Calculated properties

amorphous InGaZnO4 of low density (4.75 g/cm³), O atom (bonded to 1 In, 1 Ga and 1 Zn at 1.85 to 2.16 Å), defect-free, quenched sample 2 by r²SCAN with semicore states (remark: such values missed their lab check; a learned potential made the glass) → oxygen-17 quadrupolar coupling C_Q 4.92 MHz